Simulation summary

Task: estimate the r2SCAN+rVV10 result for Ga2I3 (P21/c).
Answer: CBM effective mass 2.47 m_e

Task: estimate the r2SCAN+rVV10 result for CaSnO3 (calcium stannate) (R3c).
Answer: CBM effective mass 0.40 m_e

Q: What does r2SCAN+rVV10 give for Be2HgF6 (C2/c)?
A: The CBM effective mass is 0.76 m_e.